Simulation summary

rhombohedral Al2Co3Ti2 (R3m), (11-20) surface plane, thickness t = 5.5 Å / r2SCAN meta-GGA (remark: doubtful) / theoretical electronic band gap 0.00 eV